Calculated properties

compound, symmetry, functional, d(log moment)/d(log volume), bulk modulus B [GPa]
La2RhSi2, C2/m, r2SCAN meta-GGA, 1.29, 72.8
CoZn3, I4/mmm, r2SCAN meta-GGA, 1.52, 125
La2TiZnAs2O2, P-4m2, r2SCAN meta-GGA, 10.3, 72.0
MgCr3Pd12, P4/mmm, r2SCAN meta-GGA, 0.53, 161
MgTi3Ni4, R-3m, r2SCAN meta-GGA, 13.9, 142
Ni2Se, Cmcm, r2SCAN+rVV10, 1.05, 45.1
NbFe4Sn, F-43m, r2SCAN meta-GGA, 0.92, 159
ScWFe4, F-43m, r2SCAN meta-GGA, 1.31, 165